Calculated properties

low-density a-InGaZnO4 (ρ = 5.24 g/cm³), O atom (bonded to 3 In and 1 Ga; 3.60 Å from the defect) at interstitial H (charge -1; as a hydroxyl; nearest metals Zn at 2.4 Å, In at 2.7 Å, Zn at 2.8 Å, In at 2.9 Å and In at 2.9 Å) by r²SCAN (remark: such values missed their lab check; a learned potential made the glass; it may ionize in a larger cell; metals trap two of the electrons, and in HSE06 such forms are almost never as stable as charge +1) -> ¹⁷O quadrupolar coupling constant C_Q -2.56 MHz, electric field gradient asymmetry parameter 0.76